Relaxed structures from a DFT study of Mn on Ge's site at the 30° Shockley partial in Ge (Fd-3m)

They can include metastable forms and reference structures, such as a clean host or a free molecule. Learned potentials proposed many of the starting structures, and made any amorphous part.

The defect in the dipole's cell (Ge575Mn, net moment 3.1 μB), relaxed in r2SCAN:
576
Lattice="21.4749 -19.7064 0.976 20.3655 19.7064 -0.8394 0 0 16.0607" pbc="T T T"
Ge 12.513 9.421 -0.327
Ge 28.772 10.249 -0.29
Ge 17.223 6.144 -0.16
Ge 26.493 6.962 -0.196
Ge 19.524 9.417 -0.15
Ge 26.47 9.412 -0.204
Ge 14.852 10.233 -0.211
Ge 14.878 12.704 -0.187
Ge 21.942 2.86 -0.05
Ge 17.279 3.685 -0.091
Ge 24.245 3.684 -0.081
Ge 24.187 6.138 -0.138
Ge 19.545 6.958 -0.134
Ge 21.844 10.234 -0.149
Ge 21.851 12.694 -0.119
Ge 17.217 13.516 -0.125
Ge 24.167 13.514 -0.149
Ge 24.204 15.972 -0.081
Ge 17.279 15.979 -0.047
Ge 19.618 16.808 -0.026
Ge 19.75 -0.417 0.091
Ge 15.199 0.403 0.077
Ge 22.05 0.403 0.069
Ge 19.893 -2.873 0.199
Ge 12.934 -0.43 0.155
Ge 12.971 -2.902 0.287
Ge 26.887 -2.868 0.285
Ge 29.33 -6.956 0.446
Ge 10.747 -6.304 0.456
Ge 10.741 -3.897 0.456
Ge 31.692 -3.677 0.545
Ge 8.41 -7.025 0.577
Ge 31.677 -6.146 0.579
Ge 6.141 -2.895 0.697
Ge 34.042 -2.858 0.894
Ge 6.203 -0.409 0.873
Ge 3.947 0.43 0.97
Ge 41.286 -0.425 1.1
Ge 38.996 0.414 1.156
Ge 4.23 2.888 1.2
Ge 34.235 -0.398 1.323
Ge 6.599 3.688 1.281
Ge 6.646 6.155 1.372
Ge 34.55 3.757 1.478
Ge 34.578 6.197 1.527
Ge 8.995 6.937 1.587
Ge 29.956 6.992 1.65
Ge 32.244 2.979 1.686
Ge 29.943 9.436 1.682
Ge 11.352 10.247 1.664
Ge 9.599 -0.654 1.792
Ge 11.433 2.809 1.756
Ge 13.753 3.669 1.836
Ge 27.711 3.682 1.834
Ge 13.71 6.135 1.753
Ge 27.664 6.141 1.793
Ge 16.039 6.956 1.831
Ge 16.027 9.421 1.81
Ge 25.312 10.229 1.812
Ge 25.312 12.679 1.839
Ge 18.457 2.861 1.942
Ge 25.412 2.864 1.931
Ge 20.769 3.679 1.945
Ge 20.711 6.137 1.883
Ge 23.024 6.955 1.869
Ge 23 9.411 1.855
Ge 18.356 10.236 1.854
Ge 18.373 12.699 1.885
Ge 20.699 13.518 1.898
Ge 30.043 -0.406 2.008
Ge 20.753 15.978 1.973
Ge 23.074 16.809 1.95
Ge 16.287 -0.421 2.138
Ge 23.224 -0.42 2.086
Ge 11.748 0.382 2.135
Ge 18.587 0.406 2.097
Ge 25.508 0.409 2.062
Ge 18.757 -16.82 2.182
Ge 21.08 -15.987 2.165
Ge 21.135 -13.528 2.245
Ge 21.069 -3.692 2.218
Ge 16.423 -2.878 2.229
Ge 23.381 -2.875 2.226
Ge 16.519 -12.694 2.299
Ge 23.462 -12.709 2.264
Ge 16.523 -10.242 2.329
Ge 23.48 -10.247 2.3
Ge 18.835 -9.423 2.292
Ge 18.813 -6.967 2.282
Ge 25.799 -6.969 2.334
Ge 14.173 -6.17 2.345
Ge 21.126 -6.149 2.275
Ge 14.13 -3.713 2.292
Ge 28.085 -3.682 2.339
Ge 32.205 0.624 2.338
Ge 11.895 -9.469 2.447
Ge 25.809 -9.433 2.351
Ge 28.128 -6.147 2.422
Ge 9.582 -3.011 2.431
Ge 30.409 -2.826 2.434
Ge 30.492 -10.284 2.523
Ge 11.882 -7.028 2.474
Ge 32.853 -6.983 2.609
Ge 7.254 -6.218 2.604
Ge 7.276 -3.779 2.65
Ge 35.195 -6.174 2.792
Ge 7.577 0.376 2.799
Ge 35.246 -3.706 2.878
Ge 37.61 -2.901 2.948
Ge 2.831 -0.424 2.968
Ge 0.546 0.418 3.026
Ge 37.883 -0.439 3.158
Ge 35.62 0.394 3.244
Ge 7.799 2.824 3.271
Ge 35.691 2.879 3.431
Ge 10.174 6.079 3.631
Ge 33.425 7.005 3.555
Ge 10.17 3.582 3.689
Ge 31.093 3.873 3.663
Ge 31.088 6.282 3.674
Ge 12.511 6.929 3.738
Ge 12.517 9.411 3.699
Ge 28.788 10.234 3.719
Ge 28.862 2.88 3.848
Ge 26.504 6.964 3.809
Ge 26.476 9.417 3.805
Ge 14.852 10.235 3.808
Ge 14.876 12.707 3.837
Ge 14.948 2.853 3.889
Ge 17.27 3.677 3.928
Ge 24.249 3.685 3.934
Ge 17.216 6.138 3.857
Ge 24.196 6.141 3.874
Ge 19.539 6.955 3.882
Ge 19.522 9.416 3.864
Ge 21.843 10.236 3.865
Ge 21.858 12.696 3.893
Ge 17.214 13.515 3.898
Ge 24.176 13.518 3.862
Ge 24.225 15.977 3.928
Ge 28.901 0.406 4.008
Ge 21.946 2.862 3.964
Ge 17.271 15.978 3.981
Ge 19.607 16.807 3.996
Ge 19.782 -0.415 4.102
Ge 26.632 -0.416 4.101
Ge 15.075 0.4 4.127
Ge 22.073 0.406 4.085
Ge 22.217 -16.816 4.165
Ge 17.627 -15.984 4.214
Ge 24.556 -15.986 4.191
Ge 17.595 -3.697 4.238
Ge 19.898 -2.871 4.214
Ge 12.767 -0.456 4.234
Ge 17.668 -13.526 4.287
Ge 24.618 -13.525 4.275
Ge 19.983 -12.703 4.262
Ge 26.958 -12.714 4.345
Ge 19.993 -10.244 4.297
Ge 15.366 -9.426 4.346
Ge 22.313 -9.427 4.304
Ge 15.346 -6.975 4.341
Ge 22.294 -6.968 4.292
Ge 17.651 -6.152 4.291
Ge 24.616 -6.154 4.325
Ge 24.561 -3.695 4.26
Ge 12.973 -2.905 4.31
Ge 26.876 -2.865 4.306
Ge 13.067 -10.269 4.425
Ge 26.986 -10.244 4.373
Ge 29.325 -9.432 4.5
Ge 29.335 -6.949 4.456
Ge 10.701 -6.176 4.479
Ge 10.684 -3.712 4.488
Ge 31.682 -3.604 4.505
Ge 8.406 -7.024 4.592
Ge 31.675 -6.099 4.56
Ge 6.185 -2.925 4.703
Ge 6.4 -0.458 4.819
Ge 34.076 -2.862 4.879
Ge 4.099 0.409 4.934
Ge 32.3 0.63 4.911
Ge 34.445 -0.424 5.232
Ge 41.231 -0.426 5.157
Ge 38.946 0.415 5.223
Ge 4.253 2.878 5.203
Ge 6.615 3.681 5.276
Ge 6.656 6.151 5.377
Ge 34.582 3.773 5.459
Ge 34.59 6.21 5.537
Ge 32.286 2.986 5.574
Ge 9.001 6.94 5.597
Ge 29.949 7.021 5.718
Ge 29.941 9.456 5.724
Ge 11.345 10.273 5.671
Ge 11.402 2.792 5.787
Ge 13.7 6.12 5.777
Ge 27.657 6.16 5.815
Ge 16.032 6.947 5.849
Ge 16.026 9.413 5.825
Ge 25.309 10.231 5.822
Ge 30.261 -0.366 5.933
Ge 13.736 3.648 5.859
Ge 27.703 3.705 5.852
Ge 20.713 6.139 5.896
Ge 23.025 6.956 5.881
Ge 22.999 9.411 5.868
Ge 18.357 10.23 5.87
Ge 18.379 12.692 5.899
Ge 25.305 12.678 5.857
Ge 20.705 13.516 5.91
Ge 18.461 2.863 5.955
Ge 25.411 2.868 5.95
Ge 20.771 3.682 5.959
Ge 20.763 15.976 5.982
Ge 23.087 16.809 5.958
Ge 16.323 -0.422 6.109
Ge 23.22 -0.417 6.121
Ge 18.612 0.408 6.088
Ge 25.509 0.412 6.101
Ge 18.752 -16.817 6.206
Ge 21.076 -15.983 6.187
Ge 21.069 -3.689 6.237
Ge 16.429 -2.878 6.238
Ge 23.38 -2.871 6.248
Ge 21.134 -13.523 6.263
Ge 16.53 -12.685 6.308
Ge 23.46 -12.7 6.282
Ge 16.528 -10.234 6.344
Ge 23.483 -10.237 6.316
Ge 18.839 -9.418 6.31
Ge 18.814 -6.963 6.303
Ge 25.81 -6.955 6.349
Ge 21.127 -6.146 6.294
Ge 14.137 -3.714 6.315
Ge 11.574 0.356 6.259
Ge 11.897 -9.465 6.436
Ge 25.814 -9.422 6.369
Ge 11.887 -7.028 6.439
Ge 14.18 -6.169 6.354
Ge 28.143 -6.129 6.433
Ge 28.106 -3.656 6.352
Ge 30.441 -2.798 6.432
Ge 30.493 -10.279 6.537
Ge 32.835 -6.945 6.614
Ge 7.248 -6.225 6.625
Ge 9.549 -3 6.579
Ge 7.254 -3.787 6.699
Ge 35.184 -6.162 6.812
Ge 35.226 -3.692 6.906
Ge 2.902 -0.423 6.927
Ge 7.391 0.414 6.923
Ge 37.587 -2.889 6.97
Ge 0.616 0.419 6.996
Ge 37.761 -0.418 7.216
Ge 9.527 -0.648 7.256
Ge 35.466 0.448 7.317
Ge 7.762 2.847 7.305
Ge 35.657 2.916 7.455
Ge 33.432 7.013 7.569
Ge 10.152 3.591 7.711
Ge 31.151 3.718 7.655
Ge 10.165 6.086 7.65
Ge 31.134 6.175 7.676
Ge 12.511 9.426 7.707
Ge 28.772 10.253 7.74
Ge 12.503 6.94 7.751
Ge 26.488 6.98 7.821
Ge 26.467 9.425 7.818
Ge 14.852 10.234 7.819
Ge 14.878 12.704 7.844
Ge 29.071 0.45 7.948
Ge 14.964 2.851 7.902
Ge 28.866 2.899 7.854
Ge 17.278 3.685 7.942
Ge 24.243 3.686 7.95
Ge 17.223 6.144 7.872
Ge 24.187 6.142 7.89
Ge 19.545 6.958 7.898
Ge 19.525 9.417 7.882
Ge 21.844 10.235 7.882
Ge 21.852 12.694 7.913
Ge 17.218 13.516 7.905
Ge 24.167 13.514 7.882
Ge 21.942 2.862 7.98
Ge 17.281 15.978 7.983
Ge 24.205 15.972 7.95
Ge 19.621 16.808 8.003
Ge 19.754 -0.415 8.13
Ge 26.765 -0.401 8.076
Ge 15.196 0.402 8.111
Ge 22.057 0.406 8.113
Ge 22.234 -16.815 8.173
Ge 17.615 -15.982 8.234
Ge 24.572 -15.986 8.195
Ge 19.898 -2.87 8.234
Ge 12.932 -0.43 8.188
Ge 17.663 -13.522 8.305
Ge 24.626 -13.524 8.283
Ge 19.981 -12.701 8.28
Ge 19.998 -10.241 8.313
Ge 22.318 -9.42 8.32
Ge 22.306 -6.96 8.308
Ge 17.645 -6.147 8.309
Ge 24.629 -6.142 8.34
Ge 17.593 -3.691 8.257
Ge 24.578 -3.681 8.275
Ge 12.97 -2.902 8.319
Ge 26.901 -2.854 8.324
Ge 26.966 -12.718 8.354
Ge 13.053 -10.246 8.441
Ge 26.989 -10.244 8.387
Ge 15.364 -9.427 8.363
Ge 15.338 -6.975 8.36
Ge 29.326 -9.426 8.514
Ge 29.332 -6.939 8.475
Ge 10.748 -6.303 8.486
Ge 10.741 -3.896 8.487
Ge 31.664 -3.576 8.541
Ge 8.41 -7.022 8.608
Ge 31.665 -6.077 8.581
Ge 6.141 -2.895 8.728
Ge 34.047 -2.835 8.908
Ge 6.202 -0.409 8.904
Ge 3.945 0.43 9.002
Ge 41.304 -0.426 9.129
Ge 39.021 0.417 9.184
Ge 4.231 2.889 9.231
Ge 34.299 -0.385 9.323
Ge 6.6 3.691 9.312
Ge 6.647 6.159 9.403
Ge 34.567 3.776 9.505
Ge 34.59 6.213 9.557
Ge 8.995 6.945 9.617
Ge 32.257 3.028 9.703
Ge 29.96 7.013 9.69
Ge 29.945 9.45 9.717
Ge 11.344 10.278 9.685
Ge 9.597 -0.655 9.823
Ge 11.432 2.81 9.787
Ge 27.696 3.743 9.849
Ge 13.71 6.136 9.783
Ge 27.658 6.184 9.812
Ge 16.027 9.423 9.841
Ge 25.313 10.228 9.844
Ge 13.753 3.669 9.867
Ge 20.712 6.137 9.914
Ge 16.039 6.958 9.862
Ge 23.026 6.956 9.901
Ge 23.001 9.411 9.886
Ge 18.356 10.237 9.885
Ge 18.372 12.7 9.917
Ge 25.312 12.678 9.87
Ge 20.699 13.518 9.93
Ge 18.459 2.862 9.973
Ge 25.42 2.871 9.956
Ge 20.771 3.68 9.977
Ge 20.752 15.978 10.005
Ge 23.074 16.808 9.982
Ge 23.279 -0.408 10.112
Ge 30.092 -0.344 10.051
Ge 18.587 0.407 10.13
Ge 25.589 0.417 10.086
Ge 18.765 -16.816 10.212
Ge 21.086 -15.984 10.195
Ge 16.287 -0.42 10.17
Ge 11.745 0.382 10.167
Ge 21.14 -13.524 10.276
Ge 16.53 -12.682 10.329
Ge 23.466 -12.703 10.295
Ge 23.486 -10.24 10.331
Ge 18.842 -9.414 10.323
Ge 18.822 -6.959 10.314
Ge 21.136 -6.14 10.307
Ge 14.131 -3.711 10.324
Ge 21.085 -3.682 10.252
Ge 16.424 -2.877 10.261
Ge 23.402 -2.863 10.266
Ge 32.278 0.665 10.258
Ge 16.531 -10.232 10.36
Ge 25.815 -9.422 10.383
Ge 25.81 -6.955 10.367
Ge 14.175 -6.166 10.377
Ge 28.105 -3.657 10.38
Ge 11.898 -9.46 10.48
Ge 11.884 -7.022 10.506
Ge 28.138 -6.127 10.455
Ge 9.581 -3.012 10.462
Ge 30.419 -2.776 10.483
Ge 30.492 -10.273 10.553
Ge 32.837 -6.936 10.627
Ge 7.255 -6.219 10.636
Ge 7.276 -3.779 10.681
Ge 35.19 -6.163 10.816
Ge 7.575 0.376 10.83
Ge 35.237 -3.697 10.904
Ge 37.607 -2.898 10.973
Ge 2.83 -0.425 11.003
Ge 0.545 0.418 11.063
Ge 37.91 -0.441 11.18
Ge 35.655 0.395 11.265
Ge 7.798 2.824 11.301
Ge 35.694 2.878 11.459
Ge 33.434 7.014 11.586
Ge 10.17 3.584 11.719
Ge 31.105 3.885 11.699
Ge 10.174 6.082 11.66
Ge 31.102 6.289 11.708
Ge 12.513 9.424 11.718
Ge 28.848 2.963 11.842
Ge 12.509 6.938 11.762
Ge 26.506 6.966 11.847
Ge 26.477 9.417 11.84
Ge 14.849 10.241 11.836
Ge 28.789 10.234 11.757
Ge 14.949 2.853 11.919
Ge 17.217 6.139 11.887
Ge 24.199 6.14 11.904
Ge 19.54 6.955 11.913
Ge 19.523 9.416 11.895
Ge 21.844 10.235 11.896
Ge 14.869 12.714 11.865
Ge 21.858 12.695 11.925
Ge 17.209 13.518 11.928
Ge 24.177 13.515 11.895
Ge 21.953 2.863 11.993
Ge 17.271 3.678 11.958
Ge 24.257 3.684 11.965
Ge 17.264 15.981 12.011
Ge 24.225 15.975 11.96
Ge 19.602 16.808 12.027
Ge 19.798 -0.413 12.125
Ge 26.746 -0.368 12.143
Ge 22.096 0.407 12.105
Ge 29.017 0.548 12.072
Ge 22.217 -16.816 12.197
Ge 17.629 -15.981 12.242
Ge 24.557 -15.984 12.223
Ge 19.903 -2.869 12.244
Ge 15.074 0.4 12.157
Ge 17.671 -13.523 12.318
Ge 24.62 -13.522 12.306
Ge 19.987 -12.698 12.293
Ge 19.999 -10.238 12.328
Ge 22.32 -9.417 12.335
Ge 22.308 -6.955 12.324
Ge 17.655 -6.148 12.321
Ge 17.6 -3.694 12.268
Ge 24.601 -3.669 12.3
Ge 12.972 -2.904 12.34
Ge 12.766 -0.456 12.264
Ge 26.959 -12.71 12.375
Ge 26.988 -10.238 12.404
Ge 15.37 -9.421 12.377
Ge 15.349 -6.971 12.372
Ge 24.633 -6.134 12.359
Ge 26.928 -2.828 12.361
Ge 13.072 -10.262 12.456
Ge 29.327 -9.422 12.531
Ge 29.34 -6.935 12.491
Ge 10.701 -6.176 12.511
Ge 10.683 -3.712 12.52
Ge 8.407 -7.024 12.626
Ge 31.671 -6.064 12.595
Ge 31.665 -3.554 12.597
Ge 6.184 -2.925 12.734
Ge 32.271 0.54 12.763
Ge 34.079 -2.849 12.907
Ge 6.399 -0.458 12.851
Ge 4.097 0.409 12.967
Ge 34.444 -0.411 13.227
Ge 41.223 -0.425 13.194
Ge 4.253 2.878 13.234
Ge 38.933 0.413 13.264
Ge 6.614 3.681 13.307
Ge 6.655 6.151 13.406
Ge 34.557 3.745 13.484
Ge 32.273 2.889 13.579
Ge 34.581 6.189 13.567
Ge 9.001 6.94 13.626
Ge 11.345 10.271 13.697
Ge 11.402 2.792 13.816
Ge 13.699 6.123 13.802
Ge 29.955 7.006 13.755
Ge 29.944 9.445 13.759
Ge 13.736 3.651 13.887
Ge 27.711 3.7 13.896
Ge 20.715 6.138 13.926
Ge 27.66 6.152 13.855
Ge 16.032 6.949 13.878
Ge 23.028 6.954 13.911
Ge 16.024 9.416 13.853
Ge 23 9.409 13.899
Ge 18.355 10.231 13.899
Ge 25.311 10.224 13.859
Ge 18.377 12.694 13.928
Ge 25.307 12.674 13.891
Ge 20.703 13.516 13.94
Mn 30.321 -0.361 13.981
Ge 18.464 2.863 13.984
Ge 25.417 2.865 13.982
Ge 20.775 3.681 13.988
Ge 20.76 15.977 14.012
Ge 23.085 16.809 13.988
Ge 16.326 -0.421 14.134
Ge 23.237 -0.415 14.142
Ge 18.616 0.408 14.109
Ge 25.531 0.409 14.124
Ge 18.747 -16.818 14.238
Ge 21.073 -15.984 14.219
Ge 21.133 -13.523 14.294
Ge 16.522 -12.696 14.339
Ge 23.46 -12.698 14.313
Ge 23.486 -10.235 14.346
Ge 18.836 -9.422 14.34
Ge 18.814 -6.966 14.332
Ge 21.127 -6.147 14.323
Ge 14.136 -3.715 14.344
Ge 21.073 -3.689 14.265
Ge 16.428 -2.878 14.266
Ge 23.385 -2.87 14.276
Ge 11.574 0.356 14.289
Ge 16.524 -10.242 14.374
Ge 25.817 -9.416 14.399
Ge 25.82 -6.948 14.382
Ge 14.18 -6.17 14.384
Ge 28.18 -3.629 14.405
Ge 11.897 -9.468 14.468
Ge 11.887 -7.03 14.47
Ge 28.152 -6.11 14.469
Ge 30.493 -10.279 14.565
Ge 32.833 -6.948 14.639
Ge 9.549 -3 14.61
Ge 30.526 -2.748 14.615
Ge 7.247 -6.225 14.657
Ge 7.254 -3.787 14.73
Ge 35.179 -6.159 14.845
Ge 35.22 -3.688 14.935
Ge 37.579 -2.889 15.003
Ge 2.897 -0.423 14.959
Ge 0.609 0.418 15.031
Ge 7.392 0.414 14.953
Ge 9.529 -0.648 15.286
Ge 37.721 -0.417 15.252
Ge 7.763 2.847 15.335
Ge 35.408 0.441 15.353
Ge 35.641 2.907 15.486
Ge 33.421 6.991 15.597
Ge 10.152 3.591 15.741
Ge 31.138 3.642 15.674
Ge 10.165 6.085 15.679
Ge 31.131 6.119 15.705
Ge 12.504 6.937 15.779
Ge 28.994 0.331 15.949
Ge 28.854 2.809 15.888
Ge 14.963 2.853 15.93
Ge 22.231 -16.817 16.204
Ge 24.569 -15.988 16.226
Ge 26.697 -0.415 16.154
Ge 17.601 -15.989 16.264
Ge 17.657 -13.53 16.335
Ge 24.624 -13.527 16.313
Ge 19.975 -12.707 16.31
Ge 19.993 -10.247 16.343
Ge 22.298 -6.969 16.337
Ge 17.64 -6.153 16.338
Ge 17.589 -3.695 16.284
Ge 24.57 -3.695 16.302
Ge 26.964 -12.723 16.384
Ge 26.986 -10.251 16.417
Ge 15.357 -9.438 16.392
Ge 22.312 -9.427 16.35
Ge 15.334 -6.983 16.389
Ge 24.619 -6.153 16.369
Ge 13.047 -10.263 16.47
Ge 29.322 -9.438 16.546
